DFT results

SnCdGe2P4 (I-4) by PET-OMat-S (machine-learned potential) -> lowest optical phonon at the zone centre (negative if imaginary) 54.85 cm⁻¹
LiH2I (Pmmn) by HSE06+D3 -> computed smallest direct gap 5.647 eV